r2SCAN+rVV10 gives a neutral Mo-on-Li antisite (Mo_Li) in Li₂MoOF₅ in Cm, No. 8 (27-atom cell) a net μ_spin per cell of 8 μB.
PBEsol+SOC gives a neutral S vacancy in Na6S2O9 in I4/mmm (34-atom cell) a net μ_spin per cell of 6 μB, a largest single-site spin moment (m_max) of 1.216 μB and a maximum on-site orbital magnetic moment (absolute value) of 0.002 μB.
DFT-r2SCAN predicts that a neutral Cu interstitial in LaMnSbO6 in P312 (27-atom cell) has a net μ_spin per cell of 9.94 μB and a largest single-site spin moment (m_max) of 3.086 μB.
r2SCAN+D3(BJ)-ATM gives Lu on the Ti site (Lu_Ti) in titania-II (1 in 16) (remark: doubtful: the moment doesn't fit the electron count, so bands are partly filled on this k-mesh) a net μ_spin per cell of 0.853 μB and a largest single-site spin moment (m_max) of 0.076 μB.
TPSS predicts that I substituting for S (site 2 of 2) in K2CdSnS4 in C2 (25% I) has a net μ_spin per cell of 0.987 μB and a largest single-site spin moment (m_max) of 0.318 μB.
DFT-PBEsol predicts that N on the O site (N_O) in Fr₂VOF₅ in I4mm, No. 107 (1 in 4) has a net μ_spin per cell of 1 μB and a largest single-site spin moment (m_max) of 0.583 μB.
WC predicts that a neutral vacancy on the S sublattice (V_S) (4-fold site) in picotpaulite (Fe₂TlS₃) (24-atom cell) (remark: doubtful: the cells may be in different spin or electronic states, so their differences needn't come from the stated change) has a net μ_spin per cell of 18.09 μB.
r2SCAN+D3(BJ)-ATM predicts that a neutral vacancy on the Cl sublattice (V_Cl) in Ba₃In₂O₅Cl₂ in I4/mmm, No. 139 (24-atom cell) (remark: doubtful) has a net μ_spin per cell of 0.375 μB and a largest single-site spin moment (m_max) of 0.015 μB.
DFT-PBEsol predicts that Bi substituting for S (site 8 of 8) in MgZn3S4 in P3m1 (4.17% Bi) (remark: doubtful: the moment doesn't fit the electron count, so bands are partly filled on this k-mesh) has a net μ_spin per cell of 0.750 μB and a largest single-site spin moment (m_max) of 0.160 μB.
DFT (LDA) predicts that a neutral vacancy on the H sublattice (V_H) in rubidium potassium iridium hydride RbK₂IrH₆ in Fm3̄m, No. 225 (30-atom cell) (remark: doubtful: the moment doesn't fit the electron count, so bands are partly filled on this k-mesh) has a net μ_spin per cell of 0.870 μB and a largest single-site spin moment (m_max) of 0.305 μB.
DFT-r2SCAN predicts that Br substituting for O (2-fold site) in BaSi4O9 in P-6c2 (1 in 18) has a net μ_spin per cell of 1 μB and a largest single-site spin moment (m_max) of 0.101 μB.
DFT-PBEsol predicts that a neutral interstitial N atom (Nᵢ) in MnPdNi₄ intermetallic in F4̄3m, No. 216 (24-atom cell) (remark: doubtful) has a net μ_spin per cell of 19.75 μB.
DFT (LDA) gives a neutral Ga-on-Cr antisite (Ga_Cr) in CrGa₃ intermetallic in P4₂/mnm, No. 136 (32-atom cell) (remark: doubtful) a net μ_spin per cell of 0.000 μB and a largest single-site spin moment (m_max) of 0.000 μB.
DFT-r2SCAN gives W on the In site (W_In) in tetragonal silver indium diselenide (1 in 8) (remark: doubtful) a net μ_spin per cell of 1.074 μB and a largest single-site spin moment (m_max) of 0.711 μB.
TM predicts that a neutral Mn-on-Sb antisite (Mn_Sb) in CrMnSb₂O₈ in Cmmm, No. 65 (24-atom cell) (remark: not the ground state) has a net μ_spin per cell of 16 μB and a largest single-site spin moment (m_max) of 3.308 μB.
r2SCAN+D3(BJ) predicts that a neutral Cu interstitial in CuN3C3H4Cl in P-1 (24-atom cell) has a net μ_spin per cell of 1 μB and a largest single-site spin moment (m_max) of 0.202 μB.
DFT-PBEsol predicts that a neutral F interstitial (Fᵢ) in indium chromium gallium fluoride InCrGaF₆ in C2, No. 5 (27-atom cell) has a net μ_spin per cell of 11 μB and a largest single-site spin moment (m_max) of 3.167 μB.
DD-r2SCANH gives Ca on the Ni site (Ca_Ni) in 2H-barium nickelate (1 in 6) a net μ_spin per cell of 2 μB and a largest single-site spin moment (m_max) of 0.244 μB.
DFT-r2SCAN gives Ni on the Al site (Ni_Al) in wurtzite aluminum nitride (1 in 36) a net μ_spin per cell of 3 μB and a largest single-site spin moment (m_max) of 1.771 μB.
TM gives Mg substituting for Sc in Cs2ScCl5 in P4/mmm (1 in 4) (remark: doubtful: the moment doesn't fit the electron count, so bands are partly filled on this k-mesh) a net μ_spin per cell of 0.877 μB and a largest single-site spin moment (m_max) of 0.141 μB.
DFT-r2SCAN predicts that Cu on the Ga site (Cu_Ga) (3-fold site) in FeGa₃ (iron trigallide) in P4₂/mnm, No. 136 (1 in 24) (remark: doubtful) has a net μ_spin per cell of 2 μB and a largest single-site spin moment (m_max) of 1.560 μB.
DFT-PBEsol gives Al on the Cu site (Al_Cu) in β-CuCNS in P6₃mc, No. 186 (1 in 18) a net μ_spin per cell of 2 μB and a largest single-site spin moment (m_max) of 0.100 μB.
AM05 predicts that a neutral vacancy on the Sr sublattice (V_Sr) (6-fold site) in strontium hafnium oxide Sr₄HfO₆ in R3̄c, No. 167 (44-atom cell) has a net μ_spin per cell of 2.001 μB and a largest single-site spin moment (m_max) of 0.184 μB.
r2SCAN+rVV10 predicts that Ge on the P site (Ge_P) (site 2 of 2) in BaH₂SiP₄O₁₄ in P1̄, No. 2 (1 in 8) has a net μ_spin per cell of 1 μB and a largest single-site spin moment (m_max) of 0.699 μB.